monoclinic SrAuSbTe3(010) [P2_1/m], 11.0 Å film by HSE06 -> E_surf 0.32 J/m2
monoclinic W-Mo-Al compound WMo2Al8(100) [C2/m], 9.0 Å film by MACE-MPA-0 (machine-learned potential) -> E_surf 2.16 J/m2
monoclinic Bi2AsS2(010) [C2/m], 8.1 Å film by r2SCAN -> E_surf 0.57 J/m2
cubic titanium zinc nitride (Ti3Zn2N) [P4_132], (001) surface, 8.4 Å film by HISS (remark: doubtful: it includes the strain energy of another functional's geometry) -> E_surf 2.20 J/m2
hexagonal Y-Cu-Ga-Al compound Y3CuGa2Al3(10-10) [P-62m], 17.9 Å film by PBEsol -> E_surf 1.42 J/m2
rhombohedral zirconium titanium carbide (ZrTiC2) [R-3m], (11-20) surface, 4.8 Å film by LDA (remark: doubtful: it includes the strain energy of another functional's geometry) -> E_surf 3.85 J/m2
hexagonal SrHOBr(11-20) [P6_3mc], 10.4 Å film by r2SCAN+D3(BJ) -> E_surf 0.54 J/m2
hexagonal Gd-Cd compound GdCd2(11-20) [P6/mmm], 4.9 Å film by PBEsol -> E_surf 1.04 J/m2
orthorhombic titanium sulfide (Ti3S) [Cmcm], (110) surface, 9.4 Å film by PET-MAD-S 1.6 (machine-learned potential) -> E_surf 2.26 J/m2
monoclinic Pt-Pd-Zn compound PtPd8Zn2(100) [C2/m], 20.1 Å film by SevenNet-0 (machine-learned potential) -> E_surf 1.54 J/m2
orthorhombic Co-Ni compound Co4Ni3(110) [Immm], 10.0 Å film by PET-OMat-S (machine-learned potential) -> E_surf 2.05 J/m2
tetragonal Nb-Ir compound NbIr8(110) [I4/mmm], 11.6 Å film by r2SCAN+SOC (remark: doubtful: it includes the strain energy of another functional's geometry) -> E_surf 2.96 J/m2
monoclinic titanium molybdenum carbide (Ti5MoC6) [C2/m], (010) surface, 9.1 Å film by PBEsol -> E_surf 3.75 J/m2
tetragonal hafnium sulfide (HfS) [I4_1md], (110) surface, 3.6 Å film by r2SCAN+D3(BJ) -> E_surf 1.94 J/m2
tetragonal Ba-Ag-Zn compound Ba5AgZn4(101) [P4/mmm], 11.8 Å film by r2SCAN -> E_surf 0.59 J/m2
tetragonal Hf2CN(110) [P4/nmm], 11.4 Å film by MACE-MPA-0 (machine-learned potential) -> E_surf 1.77 J/m2
tetragonal Mg-La-Y compound MgLaY(100) [I4mm], 5.6 Å film by PBEsol -> E_surf 0.95 J/m2
triclinic Sc2GeTe4(001) [P-1], 6.4 Å film by HSE06 (remark: doubtful: it includes the strain energy of another functional's geometry) -> E_surf 0.58 J/m2
tetragonal Ta-Mo-Pt compound Ta5Mo4Pt(101) [P4/mmm], 12.6 Å film by r2SCAN+SOC (remark: doubtful: it includes the strain energy of another functional's geometry) -> E_surf 3.19 J/m2
W2Fe3P [P63/mmc], (10-10) surface, 12.3 Å film by PBEsol -> E_surf 3.41 J/m2
SnGe4S2Te3 [R3m], (11-20) surface, 6.1 Å film by PET-OMAD-S (machine-learned potential) -> E_surf 0.46 J/m2
cubic double perovskite Cs2KInCl6(110), 7.7 Å film by r2SCAN+SOC (remark: doubtful: it includes the strain energy of another functional's geometry) -> E_surf 0.18 J/m2
tetragonal hafnium germanide (Hf2Ge) [I4/mcm], (101) surface, 8.2 Å film by LDA (remark: doubtful: it includes the strain energy of another functional's geometry) -> E_surf 2.41 J/m2
tetragonal Y-Au-Ga compound YAu2Ga2(100) [P4/nmm], 10.6 Å film by HISS (remark: doubtful: it includes the strain energy of another functional's geometry) -> E_surf 1.21 J/m2
rhombohedral HgInPSe(11-20) [R3m], 10.5 Å film by PBEsol -> E_surf 0.43 J/m2
tetragonal strontium indium aluminum telluride (SrInAlTe4) [P4/nbm], (100) surface, 8.2 Å film by HSE06 -> E_surf 0.16 J/m2
Sc4Pd2Al [R-3m], (0001) surface, 22.0 Å film by r2SCAN+rVV10 (remark: doubtful: it includes the strain energy of another functional's geometry) -> E_surf 1.12 J/m2
monoclinic barium yttrium sulfide (Ba2YS3) [C2/m], (010) surface, 6.3 Å film by SevenNet-l3i5 (machine-learned potential) -> E_surf 0.67 J/m2
tetragonal V-Sn compound VSn2(101) [I4/mcm], 8.3 Å film by HSE06 (remark: doubtful: it includes the strain energy of another functional's geometry) -> E_surf 0.98 J/m2
rhombohedral Ge4C(11-20) [R-3m], 7.4 Å film by PET-MAD-S 1.6 (machine-learned potential) -> E_surf 0.88 J/m2
tetragonal Nb-Pd-Ga compound NbPdGa(110) [I4mm], 6.1 Å film by TM (remark: doubtful: it includes the strain energy of another functional's geometry) -> E_surf 2.18 J/m2
Zr2PbC MAX phase(11-20), 8.4 Å film by HSEsol (remark: doubtful: it includes the strain energy of another functional's geometry) -> E_surf 2.06 J/m2